Calculated properties

formula, symmetry, case, functional, remark, result
O vacancy near the interface of monoclinic HfO2 with its (001) face on amorphous SiO2, -, "2.2 Å into the amorphous SiO2 from interface 1, total charge 0, reaction: among the atoms of Si-Si + a free H atom, a step that breaks Si-Si and Si-O and forms Si-H", r²SCAN, one path at one site in one model; a more direct path may be much lower; not checked against measurements, energy of the transition state relative to the neutral site alone and a free H atom -0.04 eV
tetragonal MgF2, -, silicon at the fluorine position, DD-RSH-CAM, the host's gap may be too wide, E(+1/0) - E_VBM 10.54 eV; E_CBM - E(+1/0) 3.67 eV; E(0/−1) - E_VBM 11.27 eV; E_CBM - E(0/−1) 2.93 eV; E(−1/−2) - E_VBM 11.95 eV; E_CBM - E(−1/−2) 2.26 eV
hexagonal GaN, -, "phosphorus at the nitrogen position neighboring the fluorine interstitial, charge 0, spin 1/2, about Cs symmetry, nucleus: Ga with 3 N at 1.92 to 1.95 Å, 1 F at 2.11 Å and 1 P at 2.35 Å, 2.35 Å from the atom with the most spin", HSE06, this charge is never the stable one, ⁶⁹Ga quadrupolar coupling constant CQ 38.5 MHz; EFG asymmetry parameter η 0.01; net spin within the atom's Voronoi cell 0.050 electrons; s contribution to the site's PAW-sphere spin magnetisation 0.002 electrons; integrated p spin density inside the atomic PAW sphere 0.028 electrons; d-orbital spin population in the atom's PAW sphere 0.010 electrons
"hydroxylated α-cristobalite SiO2(101) with 4.9 single silanols per nm², after adsorption of 2.5 HCl per nm²", -, "removal of one surface atom as H2O(g), periodic surface cell, 1.63 nm² in area", HSE06//r2SCAN+rVV10, not checked against measurements; an upper bound, "removal energy at the easiest site found, with any ligands taken from the surface 0.71 eV"
gas-phase reaction AlCl2(NEt2) → AlCl(NEt2) + Cl, -, -, CCSD(T)//PBE0-D3(BJ), not checked against measurements, bond dissociation enthalpy at 298 K 493.5 kJ/mol
decomposition of surface-bound SiI3OCH(CH3)2 to surface-bound CH3CH(CH3)O and SiI3 on silicon-terminated C54-TiSi2(111), -, -, RPBE//rev-vdW-DF2, not checked against measurements, "energy change of the surface reaction, each species adsorbed on its own -0.38 eV"
diamond cubic Si, Fd-3m, "Bi on Si's site next to a vacancy of Si, net spin 1 μB at charge 0 and 2 μB at charge -1", DD-r2SCAN, "the spin is unsure; may be a broken-symmetry spin state; such barriers missed their lab check, and real ones can be far lower", "classical barrier for electron capture at charge state 0 (configuration-coordinate diagram) 0.33 eV; Marcus activation energy for electron capture by the defect in charge state 0 0.14 eV; nonradiative hole capture barrier in the Marcus approximation, charge state -1 before capture 1.09 eV"
wurtzite AlN, "P63mc, #186", "vacant nitrogen site neighboring the hydrogen interstitial, charge +1, spin 1/2, about C1 symmetry, nucleus: Al with 3 N at 1.85 to 1.89 Å, 3.17 Å from the atom with the most spin", r2SCAN on HSE06 geometries, this charge is never the stable one; the isotropic part lacks core polarization, ²⁷Al isotropic hyperfine coupling constant 233 MHz; ²⁷Al anisotropic hyperfine constant b (A∥ = a + 2b) 20.7 MHz